Simulation summary

Ru(CH₃)Cl(CO)₃ on Ru(0001) | RPBE//rev-vdW-DF2 (remark: the same calculation in rev-vdW-DF2 missed its lab check) | formation energy (against Ru(s), CH4(g), H2O(g), HCl(g) and H2(g)) 5.17 eV
Rh self-adatom on fcc Rh(111), larger periodic cell containing 150 sites, ideal bulk-truncated surface | PBEsol (remark: not checked against measurements) | formation energy (against the bulk) 1.65 eV
N on O's site in amorphous InGaZnO4 of low density (4.75 g/cm³), at an O site originally bonded to Ga at 1.86 Å, Ga at 1.89 Å, In at 2.23 Å, Fermi level at the conduction band minimum, against ½N2 and ½O2 | HSE06 (remark: a learned potential made the glass; not checked against measurements, and a related check on crystals missed; one site in one model; includes a lasting rearrangement of the glass) | formation energy (charge +1) 5.37 eV
atomic C adsorbed on Mo(321) | RPBE//rev-vdW-DF2 (remark: the same calculation in rev-vdW-DF2 missed its lab check) | formation energy (against CH4(g) and H2(g)) 1.34 eV